DFT results

| compound | space group | method | formation energy [eV per atom] |
|---|---|---|---|
| 211 MAX phase Zr₂AlC | - | r²SCAN | -0.8 |
| PbAs2O6 | P-31m | SevenNet-0 (machine-learned potential) | -1.3 |